Simulation summary

When the surface step CH₃C(O)CHCHCHCH* + O* → CH₃C(O)CHCHCHC* + OH* on the (0001) face of ruthenium is calculated with r2SCAN+rVV10//rev-vdW-DF2 (remark: the same calculation in rev-vdW-DF2 missed its lab check; close to its periodic image, so may depend on the cell's size), the activation barrier from reactants adsorbed at infinite separation is 1.55 eV.